## strontium silver tin selenide (SrAg2SnSe4) (space group I-42m)
DFT-PBEsol results
ΔEf: -0.65 eV/atom

## Sr2PtAuAl12 intermetallic (space group I4/mmm)
DFT-HSE06 results
ΔEf: -0.45 eV/atom

## Ca6Al2O (space group Fm-3m)
r2SCAN+D3(BJ)-ATM results
ΔEf: -0.82 eV/atom

## LiTaI6 (space group C2/m)
r2SCAN+D3(BJ) results
ΔEf: -0.98 eV/atom

## MnZn13 (space group C2/m)
DFT-HSE06 results
remark: doubtful
ΔEf: 0.01 eV/atom

## NbMoWPt2Si6 (space group P1), P1 ordering, 100% unlike pairs
r2SCAN+SOC results
remark: doubtful: it includes the strain energy of another functional's geometry
ΔEf: -0.27 eV/atom

## indium gold sulfide (InAuS) (space group R-3m)
DFT-r2SCAN results
ΔEf: -0.08 eV/atom

## CaCoNiSn2 (space group I-4m2)
DFT-r2SCAN results
ΔEf: -0.26 eV/atom

## Ti3Ag3Au (space group Cmcm), Cmcm order with 56% unlike pairs
DFT-PBEsol results
ΔEf: -0.16 eV/atom

## C5H10F6N2O4Se2 (space group P21/c)
DFT (LDA) results
ΔEf: -0.70 eV/atom

## Ta4Rh4As3P (space group Pm)
WC results
remark: doubtful: it includes the strain energy of another functional's geometry
ΔEf: -0.54 eV/atom

## LaAg2BiO2Se2 (space group P4mm)
SevenNet-0 (machine-learned potential) results
ΔEf: -1.33 eV/atom

## Ga4B3As7 (space group R3m)
MS1 results
remark: doubtful: it includes the strain energy of another functional's geometry
ΔEf: -0.04 eV/atom

## WFe4 intermetallic (space group I4/m)
rev-vdW-DF2 results
remark: doubtful: it includes the strain energy of another functional's geometry
ΔEf: 0.07 eV/atom

## Ag2CuIn4 intermetallic (space group C2/m)
DFT-PBEsol results
ΔEf: -0.03 eV/atom

## LaInMgTeSe2 (space group Pm)
DFT-r2SCAN results
ΔEf: -1.35 eV/atom

## Ba3WN3 (space group Cmcm)
DFT-HSE06 results
remark: doubtful: it includes the strain energy of another functional's geometry
ΔEf: -0.74 eV/atom

## C10H6Cl2AuI4N2 (space group P-1)
vdW-DF2 results
remark: doubtful: it includes the strain energy of another functional's geometry
ΔEf: -0.08 eV/atom

## NbSi7C3Ge5 (space group R3m)
DFT-PBEsol results
ΔEf: 0.33 eV/atom

## Ru5Ni4 intermetallic (space group I4/mmm)
SevenNet-l3i5 (machine-learned potential) results
ΔEf: 0.12 eV/atom

## CaCoPdGe2 (space group I-4m2)
PET-OMat-S (machine-learned potential) results
ΔEf: -0.54 eV/atom

## lanthanum lutetium aluminum oxide (LaLuAl2O6) (space group P-3m1)
DFT (LDA) results
remark: doubtful: it includes the strain energy of another functional's geometry
ΔEf: -3.45 eV/atom

## Cd2SiGeP3As (space group P1)
PET-MAD-S 1.6+D3(BJ) (machine-learned potential) results
ΔEf: -0.20 eV/atom

## rubidium yttrium indium chloride (RbYIn2Cl6) (space group R3)
r2SCAN+rVV10 results
remark: doubtful: it includes the strain energy of another functional's geometry
ΔEf: -1.90 eV/atom

## Pt3Zn4 intermetallic (space group R-3m)
r2SCAN+rVV10 results
ΔEf: -0.49 eV/atom

## Sc4InSeS2 (space group P2/m)
r2SCAN+rVV10 results
ΔEf: -1.62 eV/atom

## TaAu intermetallic (space group P4/mmm)
RPA@PBEsol results
remark: doubtful: it includes the strain energy of another functional's geometry
ΔEf: -0.04 eV/atom

## lead magnesium mercury telluride (Pb2MgHgTe4) (space group Cmmm)
PET-MAD-S 1.6 (machine-learned potential) results
ΔEf: -0.47 eV/atom

## Rb2GeH5F (space group I4mm)
DFT (LDA) results
ΔEf: -0.66 eV/atom

## Ti3Pb intermetallic (space group Cmcm)
DFT-HSE06 results
ΔEf: -0.09 eV/atom

## Hf2ZrNi4P4 (space group I-42m)
DFT-HSE06 results
remark: doubtful: it includes the strain energy of another functional's geometry
ΔEf: -0.98 eV/atom

## Ga2Al2NAs3 (space group P3m1)
PBEsol+D3 results
remark: doubtful: it includes the strain energy of another functional's geometry
ΔEf: -0.39 eV/atom